## trigonal LiCuMn5Te8 [P3m1, trigonal], wavelength: 633, thickness: 10
r²SCAN results
yellowness b*: -3
chroma C*: 3
share of sunlight that a flat surface absorbs: 58 %
transmittance of daylight through a film 10 nm thick: 52 %
width of the hyperbolic range of photon energy: 0.00 eV
contrast of the reflectance between polarisations at 633 nm: 1 points

## trigonal K2U3O9 [P-3m1, trigonal]
r²SCAN results
volume: 16.4 Å³/atom

## Ca7LaPt2 [C2]
r2SCAN, for the best-conducting or the mean polarisation results
remark: above a zero of ε1 at 0.19 eV that is too damped to count
energy of the lowest plasmon for the best-conducting or the mean polarisation: 7.17 eV

## hexagonal SrMgMo3O8 [P63mc, hexagonal]
r2SCAN+U results
net moment: 0.00 μB/atom

## trigonal Ca2Mg(CO3)3 [P-3c1, trigonal]
r²SCAN results
shear modulus: 42 GPa
Young's modulus: 109 GPa

## tetragonal V2GaAl5 [P4/mmm, tetragonal]
r²SCAN results
energy of formation: -0.32 eV/atom

## cubic GaAl3Sb4 [P-43m, cubic]
r2SCAN+rVV10 results
density: 4.56 g/cm³
energy above competing phases: 2 meV/atom
cohesive energy: 3.41 eV/atom

## rhombohedral Zn2BeFeSi2O8 [R3, rhombohedral]
r2SCAN+U results
energy of formation: -2.48 eV/atom

## orthorhombic Bi2O2S [Pnnm, orthorhombic]
r²SCAN results
volume: 18.1 Å³/atom

## orthorhombic Ca2ZnAs2 [Cmc21, orthorhombic]
r²SCAN results
lattice thermal conductivity in its best direction at 300 K by the Boltzmann equation in r2SCAN: 3.43 W/(m K)

## orthorhombic TiO(SeO3) [P212121, orthorhombic]
DD-RSH-CAM with spin-orbit coupling results
calculated band gap: 5.05 eV

## orthorhombic Zn3CrN4 [Pmn21, orthorhombic]
r²SCAN results
shear modulus: 69 GPa
Young's modulus: 182 GPa